{"compound": "CABB double perovskite", "method": "r²SCAN+rVV10", "volume [Å³/atom]": 35}
{"compound": "Rb6Na4Cu2BiSb3", "space_group": "#166", "method": "r²SCAN+rVV10", "net moment [μB/atom]": 0.0}
{"compound": "(001)-oriented NaBa3Ge4 surface", "space_group": "#59", "method": "r²SCAN", "work function [eV]": 3.0}
{"compound": "(120)-oriented AgCuGaBS4 surface", "space_group": "#17", "method": "r²SCAN+rVV10", "surface energy [J/m2]": 0.6}
{"compound": "(10-17)-oriented KBiTe2 surface", "space_group": "#166", "method": "r²SCAN+rVV10", "surface energy [J/m2]": 0.4}
{"compound": "NbTe2I2", "space_group": "C2/m", "system": "(101) surface", "method": "r²SCAN+rVV10", "remark": "perhaps lowered by a distortion", "surface energy [J/m2]": 0.2}
{"compound": "Ho3TaO7", "space_group": "#1", "method": "HSE06", "remark": "4f levels left out", "computed least direct gap [eV]": 5.16}
{"compound": "TmAl26B54", "space_group": "P6/mmm", "method": "r²SCAN", "energy of formation [eV/atom]": -0.1}
{"compound": "CuIn31P31I", "space_group": "#160", "method": "PBEsol", "bulk modulus [GPa]": 65}
{"compound": "Te2O5", "space_group": "P21", "method": "r²SCAN", "density [g/cm³]": 5.58, "energy above competing phases [meV/atom]": -7, "cohesive energy [eV/atom]": 3.68, "experimental value": "density 5.69 g/cm³"}
{"compound": "Zr6AlGe", "space_group": "#225", "method": "r²SCAN", "shear modulus [GPa]": 53, "Young's modulus [GPa]": 136}
{"compound": "(103)-oriented YbTi8O6 surface", "space_group": "#12", "method": "r²SCAN", "surface energy [J/m2]": 1.3}
{"compound": "(001)-oriented Ba6La3Cu6Ta3O25 surface", "space_group": "#47", "method": "r²SCAN", "surface energy [J/m2]": 1.2}
{"compound": "LiZn8Be6AlS16", "space_group": "#1", "system": "P_{S} center", "method": "r²SCAN+rVV10, against HSE06's band edges", "defect's donor level, below the conduction-band bottom [eV]": 3.51, "defect's acceptor level, above the valence-band top [eV]": 1.66, "defect's deepest level, from the nearer band edge [eV]": 1.66, "peak energy of the acceptor's emission [eV]": 2.32, "defect's classical barrier to capture [eV]": 2.79}
{"compound": "La4NiO8", "space_group": "Cmmm", "method": "r²SCAN+U", "density [g/cm³]": 6.87, "energy above competing phases [meV/atom]": 81}
{"compound": "GeWO4", "space_group": "#65", "method": "HSE06", "energy of formation [eV/atom]": -1.7}